Computed values

Calculations on substitutional N at the Ti site 1.0 Å below the Si-terminated C54-TiSi2(111) surface (lattice constants ordered a < b < c, nitrogen displaced from the site upon relaxation) with BEEF-vdW on rescaled rev-vdW-DF2 geometries (remark: the same calculation in rev-vdW-DF2 missed its lab check on pure metals; the clean surface is partly reconstructed) yield a substitutional incorporation energy (N source: gaseous NH3 minus 3/2 H2, Ti sink: crystalline Ti) of 2.28 eV and a segregation energy relative to the equivalent site 4.7 Å below the surface (negative if this site is favored) of -2.28 eV.